DFT results

ScMg₂Al (Pmmm); r2SCAN; formation energy per atom -0.2 eV atom⁻¹